According to DFT-LDA, fcc copper has a density of states within about 0.4 eV of the Fermi energy of 0.299 states/eV per atom.